Within HSE06 hybrid DFT, Ga on In's site next to interstitial F in bixbyite In2O3 [Ia-3] (charge 0, spin 1/2, on the In site with 6 O at a mean 2.18 Å, about C1 symmetry, nucleus: In with 1 F at 2.14 Å and 6 O at 2.15 to 2.27 Å, 2.24 Å from the atom with the most spin) (remark: the isotropic part lacks core polarization) is found to have an A(¹¹⁵In) principal value (smallest in magnitude) of -49.0 MHz, an A(¹¹⁵In) principal value (second largest in magnitude) of -50.6 MHz and a principal ¹¹⁵In hyperfine coupling constant of largest magnitude of -53.2 MHz.